First-principles data

Formula & Symmetry & Theory & Result \\
\hline
orthorhombic Ca$_{3}$Ag$_{6}$Sn$_{5}$ & Immm, orthorhombic & r²SCAN & Fermi-level DOS including spin-orbit effects 0.39 per eV per atom \\
monoclinic LaCe$_{2}$AcN$_{4}$ & P2/m, monoclinic & r²SCAN & Fermi-level DOS including spin-orbit effects 0.59 per eV per atom \\
Np2ClF6 & Immm & r²SCAN & Fermi-level DOS including spin-orbit effects 0.70 per eV per atom \\
Ni2IrPt & P4/mmm & r²SCAN & Fermi-level DOS including spin-orbit effects 0.85 per eV per atom; cohesive energy E$_{c}$ including the spin-orbit interaction 5.21 eV/atom \\
Au6In & R-3 & r²SCAN & Fermi-level DOS including spin-orbit effects 0.32 per eV per atom \\
Nb9Pt4Ga & I4/mcm & r²SCAN & Fermi-level DOS including spin-orbit effects 0.69 per eV per atom \\
rhombohedral Ta$_{12}$W & R-3m, rhombohedral & r²SCAN & Fermi-level DOS including spin-orbit effects 0.59 per eV per atom; cohesive energy E$_{c}$ including the spin-orbit interaction 7.45 eV/atom \\
BaAgAuSb2 & P4/nmm & r2SCAN+rVV10 & Fermi-level DOS including spin-orbit effects 0.35 per eV per atom \\